rutile TiO2 (space group P42/mnm), Sr on Ti's site, with the pure elements as reservoirs
functional: r²SCAN with HSE06 band edges
remark: not converged with the cell's size; not checked against measurements
defect formation energy E^f for a mid-gap Fermi level: 4.95 eV
defect charge state q (EF at midgap): -2 e

trigonal Te (space group P3_121), phosphorus on a lattice site, each chemical potential set to the energy per atom of the pure element
functional: r²SCAN+rVV10 with HSE06 band edges
remark: an unsure finite-size correction; not checked against measurements
defect formation energy E^f for a mid-gap Fermi level: 0.79 eV
defect charge state q (EF at midgap): -1 e

ZrHfO4 (space group P2_1), zinc at the hafnium position, ordered alloy, elemental reference states for all atomic chemical potentials
functional: rev-vdW-DF2 with HSE06 band edges
remark: not checked against measurements
defect formation energy E^f for a mid-gap Fermi level: 6.88 eV
defect charge state q (EF at midgap): -2 e

zinc-blende GaP, hafnium at the gallium position, each chemical potential set to the energy per atom of the pure element
functional: HSE06 hybrid DFT
remark: a hybrid suits this metal reservoir poorly; not checked against measurements
defect formation energy E^f for a mid-gap Fermi level: 0.76 eV
defect charge state q (EF at midgap): 1 e
formation energy E_f of the defect with charge +1 for a Fermi level at the top of the valence band: -0.37 eV
formation energy E_f of the defect with charge 0 for a Fermi level at the top of the valence band: 1.20 eV
formation energy E_f of the defect with charge -1 for a Fermi level at the top of the valence band: 3.29 eV

4H-SiC, copper at the carbon position, at the 2a Wyckoff position, CN = 4 (Si), d_avg = 1.89 Å, Δμi = 0 for all exchanged species, referenced to the pure elements
functional: rev-vdW-DF2 with HSE06 band edges
remark: not checked against measurements
defect formation energy E^f for a mid-gap Fermi level: 6.17 eV
defect charge state q (EF at midgap): 1 e

rhombohedral Sb2Te3 (space group R-3m), P on Te's site, on the 6c site with 3 Sb neighbours at a mean 3.00 Å, with the pure elements as reservoirs
functional: HSE06 hybrid DFT
remark: an unsure finite-size correction; not checked against measurements
defect formation energy E^f for a mid-gap Fermi level: 0.60 eV
defect charge state q (EF at midgap): -1 e
formation energy E_f of the defect with charge -1 for a Fermi level at the top of the valence band: 0.82 eV

ferroelectric orthorhombic HfO2, vanadium at the hafnium position, each chemical potential set to the energy per atom of the pure element
functional: r²SCAN with HSE06 band edges
remark: not checked against measurements
defect formation energy E^f for a mid-gap Fermi level: 4.08 eV
defect charge state q (EF at midgap): -1 e

C (space group Fd-3m), hydrogen at an interstitial site, each chemical potential set to the energy per atom of the pure element
functional: HSE06 hybrid DFT
remark: not checked against measurements
defect formation energy E^f for a mid-gap Fermi level: 5.04 eV
defect charge state q (EF at midgap): 0.00 e
formation energy E_f of the defect with charge +1 for a Fermi level at the top of the valence band: 3.49 eV
formation energy E_f of the defect with charge 0 for a Fermi level at the top of the valence band: 5.04 eV
formation energy E_f of the defect with charge -1 for a Fermi level at the top of the valence band: 8.95 eV

Al7ScN8 (space group Cm), zinc at the aluminum position, chemically ordered alloy, 2a site, 4 N neighbors, mean bond length 1.91 Å, elemental reservoirs
functional: rev-vdW-DF2 with HSE06 band edges
remark: not checked against measurements
defect formation energy E^f for a mid-gap Fermi level: 3.08 eV
defect charge state q (EF at midgap): -1 e

ZrO2 (space group P4_2/nmc), boron at the zirconium position, each chemical potential set to the energy per atom of the pure element
functional: HSE06 hybrid DFT
remark: a hybrid suits this metal reservoir poorly; not checked against measurements
defect formation energy E^f for a mid-gap Fermi level: 5.77 eV
defect charge state q (EF at midgap): -1 e
formation energy E_f of the defect with charge +3 for a Fermi level at the top of the valence band: 1.71 eV
formation energy E_f of the defect with charge -1 for a Fermi level at the top of the valence band: 8.64 eV

cubic perovskite TiSrO3, nickel at an interstitial site, each chemical potential set to the energy per atom of the pure element
functional: rev-vdW-DF2 with HSE06 band edges
remark: a lower state may be missing; not checked against measurements
defect formation energy E^f for a mid-gap Fermi level: 1.54 eV
defect charge state q (EF at midgap): 2 e

α-quartz GeO2 (space group P3_121), tantalum at an interstitial site, each chemical potential set to the energy per atom of the pure element
functional: r²SCAN with HSE06 band edges
remark: a lower state may be missing; an unsure finite-size correction; the guest may have taken a host atom's site; not checked against measurements
defect formation energy E^f for a mid-gap Fermi level: -2.21 eV
defect charge state q (EF at midgap): 3 e

zinc-blende GaAs, scandium at the gallium position, each chemical potential set to the energy per atom of the pure element
functional: rev-vdW-DF2 with HSE06 band edges
remark: not checked against measurements
defect formation energy E^f for a mid-gap Fermi level: -0.39 eV
defect charge state q (EF at midgap): 0.00 e

alpha-SnO, fluorine at the oxygen position, each chemical potential set to the energy per atom of the pure element
functional: HSE06 hybrid DFT
remark: an unsure finite-size correction; not checked against measurements
defect formation energy E^f for a mid-gap Fermi level: -0.34 eV
defect charge state q (EF at midgap): 1 e
formation energy E_f of the defect with charge +1 for a Fermi level at the top of the valence band: -0.51 eV

B-Ta2O5, lithium at an interstitial site, each chemical potential set to the energy per atom of the pure element
functional: HSE06 hybrid DFT
remark: a lower state may be missing; not checked against measurements
defect formation energy E^f for a mid-gap Fermi level: -3.27 eV
defect charge state q (EF at midgap): 1 e
formation energy E_f of the defect with charge +1 for a Fermi level at the top of the valence band: -5.65 eV

h-BN (space group P63/mmc), Li on B's site, with the pure elements as reservoirs
functional: HSE06 hybrid DFT
remark: not checked against measurements
defect formation energy E^f for a mid-gap Fermi level: 6.69 eV
defect charge state q (EF at midgap): -1 e
formation energy E_f of the defect with charge 0 for a Fermi level at the top of the valence band: 6.96 eV
formation energy E_f of the defect with charge -1 for a Fermi level at the top of the valence band: 9.45 eV
formation energy E_f of the defect with charge -2 for a Fermi level at the top of the valence band: 12.60 eV

w-AlN, arsenic at the aluminum position, each chemical potential set to the energy per atom of the pure element
functional: rev-vdW-DF2 with HSE06 band edges
remark: not checked against measurements
defect formation energy E^f for a mid-gap Fermi level: 5.74 eV
defect charge state q (EF at midgap): 2 e

molybdenite (MoS2) (space group P6_3/mmc), tungsten at the molybdenum position, each chemical potential set to the energy per atom of the pure element
functional: rev-vdW-DF2 with HSE06 band edges
remark: not checked against measurements
defect formation energy E^f for a mid-gap Fermi level: 0.18 eV
defect charge state q (EF at midgap): 0.00 e

tetragonal perovskite TiBaO3, molybdenum at an interstitial site, each chemical potential set to the energy per atom of the pure element
functional: HSE06 hybrid DFT
remark: the perfect host is probably unstable at 0 K; a lower state may be missing; a hybrid suits this metal reservoir poorly; not checked against measurements
defect formation energy E^f for a mid-gap Fermi level: 2.23 eV
defect charge state q (EF at midgap): 5 e
formation energy E_f of the defect with charge +5 for a Fermi level at the top of the valence band: -6.18 eV
formation energy E_f of the defect with charge +4 for a Fermi level at the top of the valence band: -4.37 eV
formation energy E_f of the defect with charge +3 for a Fermi level at the top of the valence band: -2.23 eV
formation energy E_f of the defect with charge +2 for a Fermi level at the top of the valence band: 0.24 eV

β-Ga2O3 (space group C2/m), S on O's site, on the 4i site with 3 Ga neighbours at a mean 1.91 Å, with the pure elements as reservoirs
functional: r²SCAN with HSE06 band edges
remark: not checked against measurements
defect formation energy E^f for a mid-gap Fermi level: 3.35 eV
defect charge state q (EF at midgap): 0.00 e

bixbyite In2O3, arsenic at an interstitial site, each chemical potential set to the energy per atom of the pure element
functional: rev-vdW-DF2 with HSE06 band edges
remark: a lower state may be missing; an unsure finite-size correction; not checked against measurements
defect formation energy E^f for a mid-gap Fermi level: 0.55 eV
defect charge state q (EF at midgap): 3 e

GaInZnO4 (space group R3m), manganese at the zinc position, each chemical potential set to the energy per atom of the pure element
functional: r²SCAN with HSE06 band edges
remark: not checked against measurements
defect formation energy E^f for a mid-gap Fermi level: -1.66 eV
defect charge state q (EF at midgap): 1 e

diamond-cubic Ge (space group Fd-3m), interstitial Ti, with the pure elements as reservoirs
functional: r²SCAN with HSE06 band edges
remark: an unsure finite-size correction; a lower state may be missing; not checked against measurements
defect formation energy E^f for a mid-gap Fermi level: 1.77 eV
defect charge state q (EF at midgap): 1 e

wurtzite ZnO (space group P6_3mc), germanium at the zinc position, each chemical potential set to the energy per atom of the pure element
functional: HSE06 hybrid DFT
remark: not checked against measurements
defect formation energy E^f for a mid-gap Fermi level: -1.25 eV
defect charge state q (EF at midgap): 2 e
formation energy E_f of the defect with charge +2 for a Fermi level at the top of the valence band: -3.80 eV